First-principles data

Within r2SCAN, an extra Ar atom in amorphous Ti35Al15N50 (in one cell, at the most stable site, with nearby atoms Ti 2.57, Ti 2.58, Ti 2.58, N 2.69, Al 2.71, N 2.72, N 2.83, N 2.83, N 2.85, Ti 3.01, Ti 3.06, Ti 3.16 Å away) (remark: a most stable site has a host atom moved to another place, and a lower one may have been missed; a learned potential made the glass) is found to have a lowest of the three normal-mode frequencies of argon in a rigid host of 176 cm-1, a median of the three argon vibration frequencies in the frozen-host approximation of 238 cm-1 and a highest of the three normal-mode frequencies of argon in a rigid host of 267 cm-1.